According to r²SCAN, KAlO2 in Fd-3m has a total magnetic moment per atom of 0.0 μB/atom.
According to r²SCAN, the potassium lead titanium oxide K<sub>2</sub>Pb<sub>2</sub>Ti<sub>2</sub>O<sub>7</sub> in P-3, no. 147 has a total magnetic moment per atom of 0.0 μB/atom.
At the r²SCAN level, NiBe<sub>2</sub> intermetallic in Fddd, no. 70 shows a total magnetic moment per atom of 0.0 μB/atom.
According to optB86b-vdW, Ti2CN in R-3m has a total magnetic moment per atom of 0.0 μB/atom.